SiSn (space group P-6m2) by DFT (PBE) → lattice constant a 4.273 Å, lattice constant c 7.050 Å, density 4.374 g/cm³, mean distance to the nearest neighbour 2.504 Å, shortest distance between two atoms other than H 2.383 Å
Co2PtPd intermetallic (space group Pmmm) by PET-OMat-S (machine-learned potential) (remark: without LO-TO splitting) → top optical phonon 213 cm-1
ordered MoS0.5Se1.5 (space group P-3m1), neutral sulfur-on-molybdenum antisite (next to 3 S and 3 Se), 36-atom cell, from the pure elements by optB88-vdW (remark: doubtful: it includes the strain energy of another functional's geometry) → defect formation energy 5.6 eV
arsenopyrite FeAsS, (0 0 1)-oriented surface, 5.2 Å film by PW91 (remark: doubtful: it includes the strain energy of another functional's geometry) → surface energy 1.3 J/m2
ThCr2Si2-type Ru2BaAs2, (1 0 1)-oriented surface, 7.9 Å film by r2SCAN meta-GGA (remark: doubtful: it includes the strain energy of another functional's geometry) → surface energy 1.3 J/m2
B1 AlAs, (0 0 1)-oriented surface, 10.5 Å film by DFT (PBEsol) → surface energy 0.5 J/m2
Pb3SSeTe (space group P3m1), neutral missing lead atom (next to 3 S and 3 Se), 24-atom cell by DFT (PBE) → mean outward shift of the defect site's first shell of neighbours 0.168 Å, largest shift of a host atom 0.292 Å
α-V2O5 (space group Pmmn), (0 1 0)-oriented surface, 11.5 Å film by DFT (PBEsol) → electron affinity 5.5 eV; vs observed: V2O5 (Pmmn): electron affinity 6.46 eV
tetragonal WSi2, titanium at the tungsten position, under +2% of biaxial strain in the (001) plane, 1 in 9 by DFT (PBEsol) → density of states within about 0.4 eV of the Fermi level 0.214 states/eV per atom
Al3Ga3NAs5 (space group Pmm2), neutral missing gallium atom (site 1 of 3), 24-atom cell, from the pure elements by DFT (PBE) → defect formation energy 3.2 eV
titanium tin sulfide TiSn3S8 (space group R-3m), iodine at the sulfur position (next to 3 Sn), 12.5% I by DFT (PBE) → calculated gap between filled and empty levels 0.000 eV
IrCo2Ni3Al6 intermetallic (space group Fmmm), rhodium at the nickel position (8-fold site), 1 in 6 by PET-OMat-S (machine-learned potential) → substitution energy -0.8 eV